First-principles data

the reaction Ru(dmbd)(CO)3* → Ru(CH3C(CH)C(CH2)CH3)(CO)3* + H* on Ru(0001) precovered with 7.5 H per nm², 1.59 nm² cell, dmbd: 2,3-dimethylbutadiene | rev-vdW-DF2 (remark: this method missed its lab check on clean surfaces' barriers; a ligand is bound by another atom than usual; DFT didn't follow the whole path) | E_a from the adsorbed reactant: 0.47 eV